r²SCAN run on tetragonal EuGeRh₂Si (space group I4mm, No. 107) finished: Eu magnetic moment = 6.74 Bohr magnetons
r²SCAN run on monoclinic AlFO₄S (space group C2/c, No. 15) finished: single-crystal elastic constant C46 = -8.2 GPa
r2SCAN+rVV10 run on Sb2OTe2 (space group C2/m) finished: single-crystal elastic constant C44 = 28.5 GPa, single-crystal elastic constant C55 = 8.2 GPa, single-crystal elastic constant C66 = 8.4 GPa, single-crystal elastic constant C15 = -1.7 GPa, single-crystal elastic constant C25 = -6.1 GPa, single-crystal elastic constant C35 = -5.1 GPa
r2SCAN+rVV10 run on monoclinic C₄H₁₆CoN₁₁O₃ (space group C2/c, No. 15) finished: number of electrons in occupied 3d states per Co atom = 7.4, mean energy of the filled cobalt 3d states measured from the valence band edge = -1.39 eV, number of electrons in occupied 2p states per C atom = 2.9, mean energy of the filled carbon 2p states measured from the valence band edge = -5.83 eV, number of electrons in occupied 2p states per O atom = 4.5, mean energy of the filled oxygen 2p states measured from the valence band edge = -3.80 eV
r²SCAN run on monoclinic B₂CuO₆Yb₂ (space group C2/m, No. 12) finished: absolute value of the nuclear quadrupole coupling constant of boron = 2.68 MHz, highest B NQR frequency = 1.34 MHz
r²SCAN run on tetragonal NaSr₂ (space group I4/mmm, No. 139) finished: E_form = 0.0 eV/atom
r2SCAN+rVV10 shifted to the HSE06 gap run on Mg2AuGaSe4 (space group I-42m) finished: RI at 589 nm (polarization ⊥ c) = 2.88, nc(589 nm) = 2.69
r²SCAN run on monoclinic AgFe₂N₃Sr₂ (space group C2/c, No. 15) finished: Vzz at the Fe nucleus = 9.81 ×10²¹ V/m², electric field gradient asymmetry η at the iron nucleus = 0.76
r2SCAN+rVV10 run on monoclinic Ag₂SSnTe₃Zn (space group Cm, No. 8) finished: compression modulus = 50 GPa
r²SCAN run on W4B3 (space group C2/m) finished: CIE L* = 79, redness (a*) = 4, color parameter b* = 10, CIE 1976 a,b chroma = 10
r²SCAN run on rhombohedral AgMg₄Pd₂ (space group R-3m, No. 166) finished: CIE L* = 91, redness (a*) = -4, color parameter b* = 17, CIE 1976 a,b chroma = 17
r²SCAN run on tetragonal HfIn₃Sc₁₂ (space group P4/mmm, No. 123) finished: saturation magnetization = 0.17 T, spin polarization at the Fermi level = 34 %